Simulation summary

With MACE-MPA-0 (machine-learned potential), we obtain for cubic K₂TaSbO₆ [Fm3̄m, #225] a lowest optical phonon frequency at Γ (imaginary shown as negative) of 144.1 cm-1.
Calculations on orthorhombic Al₅NP₃As [Imm2, #44] with r2SCAN+D3(BJ) (remark: doubtful) yield a hole effective mass (harmonic mean over directions) of 0.378 mₑ.
With PBEsol, we obtain for Li2CdZnF6 [R3] (+1.6% uniaxial strain along [11-20]) a c-axis lattice parameter of 14.01 Å, a ρ of 4.543 g/cc, a mean nearest-neighbor separation of 1.976 Å, a shortest bond length from Zn to its first coordination sphere of 2.006 Å, a first-shell Zn bond distance (max.) of 2.100 Å and an average transverse strain of -0.502 %.
Calculations on Li2TaNbO6 [C2] (+1% uniaxial strain along [010]) with WC yield an average electron effective mass of 1.81 mₑ.